{"compound": "Cu2CdSiSe4", "space_group": "Pmn21", "system": "Te dopant on a Cu site (TeCu), 1/8 substitution", "method": "r2SCAN+D3(BJ)", "net magnetic moment of the simulation cell (spin only) [Bohr magnetons]": 1, "maximum site-projected spin moment [Bohr magnetons]": 0.282}
{"compound": "mercury zinc selenide (HgZnSe2)", "space_group": "Pna21", "system": "(100) surface plane, film 3.6 angstroms in thickness", "method": "BLYP+D3", "EA [eV]": 3.6}